According to HSE06+D3, C12H10Cl2HgN2O4 [P-1] has a mean electron mass of 4.66 m_e.
According to rev-vdW-DF2, InBi2Te4 [#160] (R3m configuration, 30% heteroatomic pairs) has a density of states within about 0.4 eV of the Fermi level of 0.344 states/eV per atom and an energy relative to the R-3m order with 40% unlike pairs of 13.46 meV/atom.
According to r2SCAN, Sc3As2S [#164] has a volume of 19.7 Å³/atom.
According to PET-OMAD-S (machine-learned potential), In5AlAs4Sb2 [#156] has a volume of 29.3 Å³/atom.